Simulation summary

ScNb2O6 in P42/mnm by r2SCAN => magnetic moment 0.0 μB per atom